DFT results

r2SCAN meta-GGA predicts that VZn3 [P4/mmm] has a formation energy of -0.1 eV atom⁻¹.

r²SCAN+rVV10 gives KAs2Se4 [P-1] a formation energy of -0.5 eV atom⁻¹.

r2SCAN meta-GGA gives Al2GaMg8 [Immm] a formation energy of 0.0 eV atom⁻¹.

r²SCAN+rVV10 predicts that C14H28N2O8 [P-1] has a formation energy of -0.5 eV atom⁻¹.

r2SCAN meta-GGA gives Zn3Pd2Ti [P4mm] a formation energy of -0.4 eV atom⁻¹.

r2SCAN meta-GGA predicts that Zn2AuPt [P4/mmm] has a formation energy of -0.4 eV atom⁻¹.

r2SCAN meta-GGA predicts that CuIrCa3 [Pmmn] has a formation energy of -0.2 eV atom⁻¹.

r2SCAN meta-GGA gives AlGa2BiS6 [C2/c] a formation energy of -0.7 eV atom⁻¹.

r2SCAN meta-GGA predicts that Al3Ir2Mn [P4/mmm] has a formation energy of -0.8 eV atom⁻¹.

r²SCAN+rVV10 gives Cr2RbSe4 [C2/m] a formation energy of -0.9 eV atom⁻¹.

r2SCAN meta-GGA predicts that LaScMg4 [Cm] has a formation energy of 0.0 eV atom⁻¹.

r²SCAN+rVV10 gives ZnY8Te4Se3 [R-3m] a formation energy of -1.6 eV atom⁻¹.